Formula  Space group  System  observed  Method  Result
Cs2RbWF6  Fm-3m  -  -  LDA  calculated E_gap 0.00 eV
hexagonal PdIn  No. 194  -  PdIn (B2, Pm-3m): band gap = 0 eV (a metal, no gap)  r2SCAN  calculated E_gap 0.00 eV
tetragonal CdSn₄Te₅  No. 79  -  -  optB88-vdW  average DOS within approximately ±0.2 eV of the Fermi level 0.101 states/eV per atom
tetragonal CaRhSi₃  No. 107  -  -  optB88-vdW  average DOS within approximately ±0.2 eV of the Fermi level 0.381 states/eV per atom
hexagonal MnCoGe  No. 194  ε_[112̄0] = +1.5%, uniaxial  -  SevenNet-0 (machine-learned potential)  volume per atom 12.4 Å^3/atom
Li3NbO4  I4/mmm  at 4.5 GPa  -  HSE06  calculated lowest direct bandgap 2.698 eV
monoclinic Rb₂CaCd₂O₄  No. 12  -  -  PBEsol  Debye temperature derived from elastic moduli 288.7 K
tetragonal AgHg₂InSe₄  No. 121  -  -  MACE-MPA-0+D3(BJ) (machine-learned potential)  volume per atom 28.8 Å^3/atom
SnGeSe4  C2  -3% uniaxial strain along [100]  -  r2SCAN  lowest optical phonon frequency at Γ (imaginary shown as negative) 49.56 cm-1
rhombohedral BaSrTe₂  No. 160  -  -  PET-MAD-S 1.6 (machine-learned potential)  volume per atom 40.6 Å^3/atom
orthorhombic Hf₂NbAlC₄  No. 47  -  -  PBEsol  calculated E_gap 0.00 eV
Ag2Ga2GeO6  C2/m  at 6 GPa  -  PET-OMAD-S (machine-learned potential)  lowest optical phonon frequency at Γ (imaginary shown as negative) 55.69 cm-1
ReB2-type ruthenium diboride  -  ε_[0001] = +1%, uniaxial  -  r2SCAN  average DOS within approximately ±0.2 eV of the Fermi level 0.345 states/eV per atom; energy difference ΔE with respect to the unstrained lattice 2.100 meV atom⁻¹; stress along the uniaxial loading direction (positive for tension) 7.654 GPa
TlGeP  P3m1  -  -  r2SCAN  lowest optical phonon frequency at Γ (imaginary shown as negative) 32.11 cm-1
trigonal ZrTiMo  No. 156  -  -  PBEsol  lowest optical phonon frequency at Γ (imaginary shown as negative) 143.9 cm-1; basal-plane ρ_e-ph at room temperature 87.17 uOhm cm; phonon-limited electrical resistivity ρ_c at room temperature 24.83 uOhm cm; electron-phonon coupling strength λ 0.707; electron mean free path λ (300 K) 3.032 nm
trigonal NaBaLaBr₆  No. 143  -  -  DD-RSH-CAM  calculated E_gap 6.39 eV